{"compound": "HoRu2P2", "space_group": "I4/mmm", "method": "r2SCAN", "K_0 [GPa]": 182}
{"compound": "VMn2NiP2", "space_group": "Pmc21", "method": "r2SCAN", "K_0 [GPa]": 118}